Computed values

Formula  Symmetry  Method  Energy of formation [eV per atom]
AlInB8P6Sb4  Pm  r2SCAN+rVV10  0.0